Computed values

Within r²SCAN ΔSCF on r²SCAN+rVV10 geometries, a C atom (bonded to 3 H and O) of intact adsorbed MeOH on chlorinated m-HfO2(-111) slab with Cl densities of 2.3 nm⁻² (terminal) and 6.9 nm⁻² (bridging) (θ = 0.76 nm⁻²) (remark: not checked against measurements) is found to have a C 1s BE shift referenced to C with 3 H and one O as bonded neighbours in methanol vapour of -0.18 eV, an initial-state part of the C 1s shift (relative to C bonded to 3 H and O in gaseous MeOH) of 1.33 eV and a final-state (screening) part of the C 1s shift (relative to C bonded to 3 H and O in gaseous MeOH) of -1.51 eV.
Within PBEsol ΔSCF on r²SCAN+rVV10 geometries, a C atom (in C2H9N2Si; bonded to 3 H and N; one of 2 alike) of the adsorbed product of the step O-SiH(NMe2)2* + NH3 → O-SiH(NH2)(NMe2)* + HNMe2 (earlier: SiH(NMe2)3 binds at O-H and loses NMe2 as HNMe2) on (101)-oriented α-cristobalite SiO2 with a single-silanol surface concentration of 4.9 × 10¹⁴ cm⁻² (θ = 0.61 nm⁻²) (remark: not checked against measurements; the product may have lower forms) is found to have a ΔEB(C 1s) relative to gas-phase 3DMAS (C bound to 3 H and N) of -0.02 eV.